First-principles data

* BiCe2N2 in I4/mmm, (103) facet: r2SCAN meta-GGA surface energy γ 0.76 J m-2
* LuZr3 in Pm-3m, (221) surface: DFT (PBE) (remark: perhaps lowered by a distortion) surface energy γ 1.35 J m-2
* MgCu2-type Al2Sr, (331) facet: DFT (PBE) surface energy γ 0.78 J m-2
* BiAuY in F-43m, (110) facet: r2SCAN+rVV10 surface energy γ 0.68 J m-2
* BaTl2F4 in I4/mmm, (001) facet: r2SCAN+rVV10 surface energy γ 0.17 J m-2
* LaSF (lanthanum fluoride sulfide) in P4/nmm, (111) facet: r2SCAN+rVV10 surface energy γ 0.90 J m-2
* SrIr2Al2 in I4/mmm, (001) surface: r2SCAN meta-GGA surface energy γ 1.39 J m-2
* Re2BaP2 in I4/mmm, (001) facet, another cut: r2SCAN meta-GGA surface energy γ 1.07 J m-2
* C11b tungsten disilicide, (001) facet: DFT (PBE) surface energy γ 2.50 J m-2
* AuPt4IrHf2 in P-62m, (10-10) facet: r2SCAN meta-GGA surface energy γ 2.02 J m-2
* NbPSe in Immm, (001) facet: r2SCAN+rVV10 surface energy γ 0.76 J m-2
* Bi2GaPt5Cs in P4/mmm, (001) facet: r2SCAN+rVV10 surface energy γ 0.33 J m-2